rev-vdW-DF2 run on atomic Cl adsorbed on W(110), with half a layer of O in threefold hollows (2×1), coverage 0.88 per nm² finished: shortest interfacial Cl-W bond, adsorbate Cl to substrate W = 2.48 Å